[revPBE] Mo4FeCoB4 (P4/m), +2% biaxial strain in the (110) plane: net spin moment = 0.20 μ_B/atom